First-principles data

compound  system  method  remark  C_Q(⁷¹Ga) [MHz]  η (EFG)
amorphous InGaZnO4 of low density (4.75 g/cm³)  Ga atom (neighbours O at 1.84, 1.85 and 1.86 Å; H at 1.54 Å; nearest metal Zn at 2.75 Å; 1.54 Å from the defect) at an O vacancy holding one H (charge -1; as H on metal; the missing O was bonded to 1 In, 1 Ga and 1 Zn; nearest metals In at 1.7 Å, Zn at 1.8 Å, Ga at 2.3 Å, In at 3.7 Å and In at 4.2 Å)  HSE06 on r2SCAN geometries  such values missed their lab check; a learned potential made the glass; metals trap two of the electrons, and in HSE06 such forms are almost never as stable as charge +1  -24.8  0.61